formula	case	method	remark	work function φ [eV]
HfTiSe<sub>2</sub>Te<sub>2</sub>	sheet, biaxial strain ε<sub>∥</sub> = -1%	r2SCAN meta-GGA	doubtful	5.02